Calculated properties

Task: estimate the rev-vdW-DF2 result for the dissociation of adsorbed SiHCH3 into adsorbed SiCH3 and H on Mo/Si-terminated tetragonal MoSi2(110) (remark: this method missed its lab check; no saddle was found on the path; the top lies below the separated reactants or products).
Answer: energy of the highest point on the proposed path relative to the adsorbed reactant 0.05 eV

Q: What does r2SCAN+rVV10//rev-vdW-DF2 give for the reaction SiI2N(CH3)2* → SiIN(CH3)2* + I* on Si-terminated ZrSi2(021) (axes c < a < b) (remark: the same calculation in rev-vdW-DF2 missed its lab check; no saddle was found on the path; the top lies below the separated reactants or products)?
A: The energy of the highest point on the proposed path relative to the adsorbed reactant is -0.06 eV.

Task: estimate the RPBE//rev-vdW-DF2 result for the reaction Ni(acac)* → Ni* + acac* on Ni/Si-terminated NiSi(010) (axes b < a < c) (acac: acetylacetonate) (remark: the surface itself rearranges; no saddle was found on the path).
Answer: energy of the highest point on the proposed path relative to the adsorbed reactant 0.57 eV

Task: estimate the r2SCAN+rVV10//rev-vdW-DF2 result for the reaction Ru(C6H6)(chd)* → Ru(C6H6)* + chd* on Al-terminated RuAl(100) precovered with 1.9 CH3CH(CH2)CH3 per nm² (1.61 nm² cell, chd: 1,3-cyclohexadiene) (remark: the same calculation in rev-vdW-DF2 missed its lab check on clean surfaces' barriers; no saddle, and the path may rise further).
Answer: energy of the highest point on the proposed path relative to the adsorbed reactant 3.13 eV and E_max(proposed path) − E(gas-phase reactant) 2.47 eV

Task: estimate the optB88-vdW//rev-vdW-DF2 result for the reaction TiCpCl3* → TiCl3* + (Cp)* on Al-terminated γ-TiAl(110) precovered with 3.7 CH3CH(CH2)CH3 per nm² (lateral cell area: 1.37 nm²) (remark: the same calculation in rev-vdW-DF2 missed its lab check on clean surfaces' barriers; the surface itself rearranges; the layer rearranges into a higher form than its reference, and a lower one may exist; may include a further rebuilding of the surface; no saddle, and the path may rise further).
Answer: energy of the highest point on the proposed path relative to the adsorbed reactant 1.75 eV and E_max(proposed path) − E(gas-phase reactant) 1.01 eV

Q: What does optB88-vdW//rev-vdW-DF2 give for SiI3(a) → SiI2(a) + I(a) on CoSi2(110)-Co/Si (remark: the same calculation in rev-vdW-DF2 missed its lab check; no saddle, as the path falls straight to the products)?
A: The energy of the highest point on the proposed path relative to the adsorbed reactant is 0.14 eV.

Task: estimate the RPBE//rev-vdW-DF2 result for the reaction Al(CH3CH(CH2)CH3)(Cp)* → Al(Cp)* + CH3CH(CH2)CH3* on Al-terminated D023-ZrAl3(110) (remark: no saddle, as the path falls straight to the products).
Answer: energy of the highest point on the proposed path relative to the adsorbed reactant 0.01 eV